DFT results

hybrid DFT (HSE06) run on ordered Cs₀.₅K₀.₅Te₀.₅Se₀.₅ (P3m1, trigonal) finished: calculated smallest direct gap = 1.808 eV, hole mass (harmonic mean over directions) = 1.859 m_e
hybrid DFT (HSE06) run on CdPbSTe (R3m, rhombohedral), P = 0.5 GPa finished: calculated smallest direct gap = 1.172 eV
LDA (VWN) run on CdPb₂S₃ (I4/mmm, tetragonal), +0.5% biaxial strain parallel to (110) (remark: doubtful: the gap is so narrow that the bands may be crossed or inverted) finished: calculated smallest direct gap = 0.906 eV
hybrid DFT (HSE06) run on zinc-blende BeSe (F-43m), -3% biaxial strain in the (111) plane, other dimensions held finished: calculated smallest direct gap = 5.454 eV, hole mass (harmonic mean over directions) = 0.342 m_e, energy relative to the unstrained cell = 21.92 meV/atom, mean in-plane stress, positive in tension = -7.207 GPa; vs experiment: unstrained BeSe (zincblende, F-43m): smallest direct gap 5.5 eV (direct gap at zone centre)
hybrid DFT (HSE06) run on Hg3MgS2Se2 (Cmm2) finished: calculated smallest direct gap = 0.986 eV
DD-r²SCANH run on C6H2B2Cl2Se4 (P-1), -3% biaxial strain in the (001) plane, other dimensions held finished: calculated smallest direct gap = 4.889 eV
HISS run on Mo₂WS₆, nanosheet, in-plane strain: +3%, biaxial finished: calculated smallest direct gap = 1.484 eV
HSE06+D3(BJ) run on Ti2HfS4Se2 (Cm) finished: calculated smallest direct gap = 0.918 eV